compound & system & method & remark & XPS chemical shift of Al 2p3/2 from the substrate component [eV] \\
\hline
hydroxylated α-Al$_2$O$_3$(0001) surface with 15.3 bridging OH groups per nm² & surface Al atom (bonded to 5 O; 1.4 Å below the adsorbate-free surface's top heavy atom) beside intact adsorbed BBr3, adsorbate coverage of 0.73 per nm² & PBEsol ΔSCF on r2SCAN+rVV10 geometries & its lab check passed, but had no case like this; a bond of the surface opens & 0.45 \\